Simulation summary

Task: estimate the py-sc-fermi result for zinc-blende beryllium telluride (density: 18, kelvin: 300, masses: electron 1.07 hole 1.39).
Answer: log10 of the free hole concentration in cm⁻³ at 300 K 17.7

Task: estimate the py-sc-fermi result for wurtzite zinc monoxide (density: 18, kelvin: 300, masses: electron 0.2 hole 2.94).
Answer: log10 of the free hole concentration in cm⁻³ at 300 K 0.00